{"compound": "Ca3Pd4Si4", "space_group": "I-43m", "method": "r2SCAN", "principal EFG component Vzz at the Ca site [×10²¹ V/m²]": -5.39, "asymmetry parameter of the electric field gradient at Ca": 0.00, "magnitude of the Ca quadrupole coupling constant [MHz]": 5.31, "frequency of the uppermost Ca NQR line [MHz]": 1.14, "principal EFG component Vzz at the Pd site [×10²¹ V/m²]": 0.92, "asymmetry parameter of the electric field gradient at Pd": 0.00}
{"compound": "Tl-1212 TlBa2PrCu2O7", "method": "r²SCAN+U", "total magnetic moment without the 4f contribution [μB per formula unit]": 0.00}
{"compound": "Zr6MnAu", "space_group": "I4/mmm", "method": "r2SCAN", "nearest-neighbour bond length d(Zr–Au) [Å]": 2.93, "nearest-neighbour bond length d(Zr–Mn) [Å]": 2.93, "smallest zirconium–zirconium separation d_min [Å]": 3.11}
{"compound": "Ba4GaO", "space_group": "P2_1/m", "method": "r2SCAN", "formation energy [eV atom⁻¹]": -1.06}
{"compound": "CaZr2Pd3", "space_group": "P4/mmm", "method": "r2SCAN", "optical reflectivity R at 450 nm [%]": 33, "optical reflectivity R at 550 nm [%]": 45, "optical reflectivity R at 633 nm [%]": 56, "optical reflectivity R at 650 nm [%]": 55}
{"compound": "C13H19Cl2NO", "space_group": "P-1", "method": "r²SCAN+rVV10", "average C Bader charge [e]": 0.11, "average H Bader charge [e]": 0.10, "average O Bader charge [e]": -1.18, "average N Bader charge [e]": -1.09, "average Cl Bader charge [e]": -0.50}
{"compound": "Li3Pt2Ge2", "space_group": "R-3m", "method": "r2SCAN", "bulk resistivity times mean free path along the axis where the product is largest [×10⁻¹⁶ Ω m²]": 25.9}
{"compound": "C16H10Br12", "space_group": "P-1", "method": "r²SCAN+rVV10 shifted to the HSE06 gap", "refractive index n at 32° from [010] (λ = 589 nm)": 1.88, "n(589 nm) at 30° from the a axis": 1.95, "refractive index at 589 nm at 17° to the c axis": 2.16}
{"compound": "NaTlNpCl6", "space_group": "P-31c", "method": "r²SCAN+U", "energy above the ground-state hull [meV atom⁻¹]": 7, "density ρ [g/cm3]": 3.82}
{"compound": "MgPd6Cu", "space_group": "P4/mmm", "method": "r2SCAN", "formation energy [eV atom⁻¹]": -0.26}
{"compound": "YMg5Rh2", "space_group": "Immm", "method": "r2SCAN", "plasma frequency [eV]": 4.33, "rms electron group velocity at EF [×10⁵ m/s]": 5.74, "ρλ [×10⁻¹⁶ Ω m²]": 16.8, "lowest plasma frequency ωp [eV]": 3.90, "largest principal value of ωp [eV]": 4.74, "ρλ along the most favorable axis [×10⁻¹⁶ Ω m²]": 13.4}
{"compound": "trigonal Te", "space_group": "P3_121", "method": "r²SCAN+rVV10", "average Te Bader charge [e]": 0.00}
{"compound": "LaTiPt2Al", "space_group": "I-4m2", "method": "r2SCAN", "density of states at the Fermi level with spin-orbit coupling [per eV per atom]": 0.94, "cohesive energy including spin-orbit coupling [eV atom⁻¹]": 5.58}
{"compound": "K4Ta2O7", "space_group": "C2/m", "method": "r2SCAN", "hole eff. mass (b direction) [m_e]": 4.8, "hole effective mass perpendicular to the bc plane [m_e]": 5.9, "hole effective mass along the c axis [m_e]": 10}
{"compound": "CsPdI2Br6", "space_group": "C2", "method": "r²SCAN+rVV10", "electron density-of-states effective mass [m_e]": 2.4, "effective density of states for electrons at T = 300 K [cm^-3]": 9.1e+19, "separation between the lowest conduction band and the next one of the same spin [eV]": 0.08, "hole effective mass mh* [m_e]": 8.4, "density of states effective mass of holes [m_e]": 7.8, "300 K effective density of valence-band states NV [cm^-3]": 5.5e+20}
{"compound": "CaLaY4", "space_group": "C2/m", "method": "r2SCAN", "elastic constant C46 [GPa]": -3.1}
{"compound": "CuSbF5", "space_group": "C2/c", "method": "r²SCAN+rVV10", "formation energy [eV atom⁻¹]": -2.19}
{"compound": "NaHoPd6O8", "space_group": "Pm-3", "method": "r2SCAN", "opaque-surface solar absorptance α_sol [%]": 62, "T_vis of a 10 nm film [%]": 47, "average interband ε₂ between 800 and 2500 nm": 9.7}
{"compound": "La2Cu4Al3Sn", "space_group": "P-4m2", "method": "r2SCAN", "formation energy [eV atom⁻¹]": -0.42}
{"compound": "SmPdSb", "space_group": "P6_3/mmc", "method": "r2SCAN", "plasma frequency [eV]": 1.81, "rms electron group velocity at EF [×10⁵ m/s]": 2.77, "ρλ [×10⁻¹⁶ Ω m²]": 60.9, "lowest plasma frequency ωp [eV]": 1.19, "largest principal value of ωp [eV]": 2.05, "ρλ along the most favorable axis [×10⁻¹⁶ Ω m²]": 51.7}
{"compound": "ZrAu6In", "space_group": "Pmm2", "method": "r2SCAN", "lightness in the CIE L*a*b* color space": 80, "color coordinate a*": 3, "b*": 1, "CIE 1976 a,b chroma": 3}
{"compound": "YScSb", "space_group": "P4/nmm", "method": "r2SCAN", "mean Sc spin magnetic moment including the spin polarization it induces [μ_B]": 0.35}
{"compound": "NaV2SbO8", "space_group": "C2/m", "method": "r²SCAN shifted to the HSE06 gap", "n(589 nm) at 18° from the a axis": 1.91, "refractive index nb at 589 nm": 1.92, "refractive index at 589 nm at 18° to the c axis": 2.03}
{"compound": "TiCo6Si6", "space_group": "P6/mmm", "method": "r2SCAN", "interband part of Im ε(ω) at a photon energy of 3 eV": 17, "interband part of Im ε(ω) at a photon energy of 5 eV": 11}